## Sr8Sb5Te (space group I-4), neutral Sb vacancy (site 2 of 2), 28-atom cell, from the pure elements
GAM results
remark: doubtful: it includes the strain energy of another functional's geometry
formation energy: 1.33 eV

## Al4 Ga3 P7 (space group R3), P_Al⁰ (site 2 of 2), 28-atom supercell, elemental reference states
r2SCAN results
formation energy: 3.60 eV

## Ag2 In1 (space group P-6m2), V_In⁰ (site 3 of 3), Ag-rich environment, 48 atoms per supercell
PET-MAD-S 1.6 (machine-learned potential) results
formation energy: 0.51 eV

## Al8 Ca1 Ni4 (space group C2/m), Ca_Ni⁰, 26-atom supercell, elemental reference states
PBEsol results
formation energy: 4.50 eV

## ordered PbS0.25Se0.25Te0.5 (space group P2/m), Se_S⁰, 32-atom supercell, elemental reference states
HSE06 results
remark: doubtful: it includes the strain energy of another functional's geometry
formation energy: -0.21 eV

## Pb5 Se7 Sn2 (space group Immm), Sn_Se⁰ (site 4 of 4), 28-atom supercell, elemental reference states
r2SCAN results
formation energy: 2.90 eV

## Ta3Cr (space group P4/mmm), neutral B interstitial, 32-atom cell, Cr-rich
vdW-DF2 results
remark: doubtful: it includes the strain energy of another functional's geometry
formation energy: 0.59 eV

## AsP (space group P3m1), neutral O interstitial, 36-atom cell, As-rich
r2SCAN+D3(BJ) results
formation energy: -0.19 eV

## Hf2ZrTiSi8 (space group C222), neutral Zr-on-Hf antisite, 24-atom cell, from the pure elements
r2SCAN results
formation energy: -0.10 eV

## Au1 Cu7 (space group Fm-3m), V_Au⁰, Cu-rich environment, 32 atoms per supercell
optB86b-vdW results
remark: doubtful: it includes the strain energy of another functional's geometry
formation energy: 1.22 eV

## Ru3GaAl2 (space group Cmmm), neutral Ga vacancy, 24-atom cell, from the pure elements
vdW-DF-C09 results
remark: doubtful: it includes the strain energy of another functional's geometry
formation energy: 3.87 eV

## Al2 Cu2 Hf2 Ni1 Rh1 (space group P-4m2), Hf_Ni⁰, 32-atom supercell, elemental reference states
r2SCAN-L results
remark: doubtful: it includes the strain energy of another functional's geometry
formation energy: 3.57 eV

## ordered CoGe0.5Si0.5 (space group R3), V_Ge⁰ (site 2 of 2), 32-atom supercell, elemental reference states
r2SCAN+rVV10 results
remark: doubtful: the cells may be in different spin or electronic states, so their differences needn't come from the stated change
formation energy: 0.91 eV

## Mg2 Rh1 Zr1 (space group P4mm), V_Mg⁰ (13-fold site), 32-atom supercell, elemental reference states
MS0 results
remark: doubtful: it includes the strain energy of another functional's geometry
formation energy: 1.84 eV

## Ge1 Sb1 Sc1 Te4 (space group Cm), Cu_i⁰, 42-atom supercell, elemental reference states
r2SCAN+SOC results
remark: doubtful: it includes the strain energy of another functional's geometry
formation energy: 0.18 eV

## As1 Ga6 P4 Sb1 (space group Pm), Sb_Ga⁰ (site 1 of 6), 24-atom supercell, elemental reference states
r2SCAN results
remark: doubtful
formation energy: 2.91 eV